At the harmonic phonons in HSE06 (as a correction to r2SCAN's, with PBEsol+U's Born charges) level, FeVMoO7 [P-1, #2] shows a V phonon band center from HSE06 of 427 cm⁻¹.